revTPSS predicts that ceria (CeO2) (No. 225) (-1.5% biaxial strain in the (110) plane) has an energy relative to the unstrained cell of 6.008 meV/atom and a mean in-plane stress, positive in tension of -4.526 GPa.
r²SCAN+D3(BJ) gives Mo3SSe4Te (No. 8) (-1.2% biaxial strain in the (100) plane) an energy relative to the unstrained cell of 2.242 meV/atom and a mean in-plane stress, positive in tension of -1.476 GPa.
rigid-ion Morse (force field) gives Mg3ZnO4 (No. 221) (+2% biaxial strain in the (001) plane, other dimensions held) an energy relative to the unstrained cell of 8.792 meV/atom and a mean in-plane stress, positive in tension of 7.020 GPa.
PET-OMat-S (machine-learned potential) predicts that ilmenite-type ZnGeO3 (R-3) (+3% biaxial strain in the (11-20) plane, other dimensions held) has an energy relative to the unstrained cell of 18.29 meV/atom and a mean in-plane stress, positive in tension of 8.488 GPa.
MACE-MPA-0 (machine-learned potential) gives MgHg3ZnTe5 (No. 160) (+2.4% uniaxial strain along [11-20], other dimensions held) an energy relative to the unstrained cell of 3.566 meV/atom and a uniaxial stress, positive in tension of 1.343 GPa.
DFT (PBEsol) predicts that Ag2HgGeTe4 (No. 121) (+1.5% biaxial strain in the (100) plane) has an energy relative to the unstrained cell of 1.829 meV/atom and a mean in-plane stress, positive in tension of 0.619 GPa.
N12 predicts that Cd2Hg3STe4 (No. 8) (-2.4% uniaxial strain along [010]) has an energy relative to the unstrained cell of 2.693 meV/atom and a uniaxial stress, positive in tension of -1.031 GPa.
PET-MAD-S 1.6 (machine-learned potential) gives Ag2ZnSnS4 (No. 7) (+1.5% biaxial strain in the (001) plane) an energy relative to the unstrained cell of 2.460 meV/atom and a mean in-plane stress, positive in tension of 1.121 GPa.
r²SCAN+D3(BJ) predicts that BaPbI (No. 166) (+3% uniaxial strain along [11-20]) has an energy relative to the unstrained cell of 2.795 meV/atom and a uniaxial stress, positive in tension of 0.678 GPa.
DFT (PBEsol) predicts that ZnMoO4 (No. 14) (-0.5% biaxial strain in the (001) plane) has an energy relative to the unstrained cell of 0.060 meV/atom and a mean in-plane stress, positive in tension of -0.083 GPa.
r2SCAN meta-GGA predicts that Ba2CaWO6 (No. 12) (+1% uniaxial strain along [001]) has an energy relative to the unstrained cell of 0.761 meV/atom and a uniaxial stress, positive in tension of 1.634 GPa.
GFN1-xTB (tight binding) gives β-Ga2O3 (No. 12) (-1.2% biaxial strain in the (100) plane) an energy relative to the unstrained cell of 1.597 meV/atom and a mean in-plane stress, positive in tension of -1.893 GPa.
DFT (PBEsol) gives Cs4BaSr3Bi4 (No. 121) (+0.8% biaxial strain in the (001) plane) an energy relative to the unstrained cell of 0.396 meV/atom and a mean in-plane stress, positive in tension of 0.159 GPa.
r2SCAN meta-GGA gives HfAuIn (No. 216) (+2% biaxial strain in the (001) plane, other dimensions held) an energy relative to the unstrained cell of 14.67 meV/atom and a mean in-plane stress, positive in tension of 5.110 GPa.
PET-MAD-S 1.6 (machine-learned potential) gives CdZn3S4 (No. 38) (+1.6% biaxial strain in the (001) plane, other dimensions held) an energy relative to the unstrained cell of 4.860 meV/atom and a mean in-plane stress, positive in tension of 2.248 GPa.
DFT (PBEsol) gives MgCd2O3 (P-3m1) (+1.5% biaxial strain in the (0001) plane) an energy relative to the unstrained cell of 3.618 meV/atom and a mean in-plane stress, positive in tension of 3.397 GPa.
SevenNet-l3i5 (machine-learned potential) gives PdMn7 (No. 225) (-3% biaxial strain in the (001) plane) an energy relative to the unstrained cell of 16.23 meV/atom and a mean in-plane stress, positive in tension of -8.580 GPa.
r2SCAN meta-GGA gives CaBi (P63/mmc) (-1.6% biaxial strain in the (0001) plane) (remark: doubtful) an energy relative to the unstrained cell of 4.806 meV/atom.
r²SCAN0 gives Cd2Hg2ZnSe5 (No. 160) (+2.4% biaxial strain in the (10-10) plane, other dimensions held) an energy relative to the unstrained cell of 12.21 meV/atom and a mean in-plane stress, positive in tension of 2.838 GPa.
optB88-vdW predicts that KGeO6I (P312) (-1.2% uniaxial strain along [1-100]) has an energy relative to the unstrained cell of 0.840 meV/atom and a uniaxial stress, positive in tension of -1.443 GPa.
r2SCAN meta-GGA gives InGa2BP4 (R3m) (+0.5% biaxial strain in the (0001) plane) an energy relative to the unstrained cell of 0.558 meV/atom and a mean in-plane stress, positive in tension of 0.913 GPa.
rigid-ion Morse (force field) gives BaSr3O4 (No. 221) (-2% biaxial strain in the (001) plane) an energy relative to the unstrained cell of 8.578 meV/atom and a mean in-plane stress, positive in tension of -4.031 GPa.
DFT (PBEsol) gives Ba4Y3LuO10 (No. 8) (-3% biaxial strain in the (010) plane, other dimensions held) an energy relative to the unstrained cell of 23.82 meV/atom and a mean in-plane stress, positive in tension of -7.611 GPa.
r2SCAN meta-GGA predicts that MgGeN2 (No. 166) (-1% biaxial strain in the (10-10) plane) has an energy relative to the unstrained cell of 3.137 meV/atom and a mean in-plane stress, positive in tension of -5.098 GPa.